First-principles data

Crystal, Symmetry, System, Functional, Optical constant n at 193 nm, Imaginary refractive index (193 nm)
tetragonal ordered Ta0.5Nb0.5Zn2Tl, P4/mmm, superlattice with a 2 + 2 repeat, GGA-PBEsol, 1.086, 3.179